Computed values

[the RPA on formation and cohesion (on r2SCAN's orbitals)] CaCoC2 [Amm2]: cohesive energy by the RPA = 5.07 eV per atom
[the RPA on formation and cohesion (on r2SCAN's orbitals)] Ti4MoC4 [I4/m]: cohesive energy by the RPA = 6.65 eV per atom
[the RPA on formation and cohesion (on r2SCAN's orbitals)] Mn3Ir5 [Cmmm]: cohesive energy by the RPA = 5.76 eV per atom
[the RPA on formation and cohesion (on r2SCAN's orbitals)] eta-Mn3N2 [I4/mmm]: cohesive energy by the RPA = 3.84 eV per atom
[the RPA on formation and cohesion (on r2SCAN's orbitals)] Ga2Ti5N3 [R-3m]: cohesive energy by the RPA = 5.60 eV per atom
[the RPA on formation and cohesion (on r2SCAN's orbitals)] Sn5Te7 [C2/m]: cohesive energy by the RPA = 2.87 eV per atom
[the RPA on formation and cohesion (on r2SCAN's orbitals)] Hf3ZrN [Cm]: cohesive energy by the RPA = 6.69 eV per atom
[the RPA on formation and cohesion (on r2SCAN's orbitals)] Zr8C3N2 [C2/m]: cohesive energy by the RPA = 7.14 eV per atom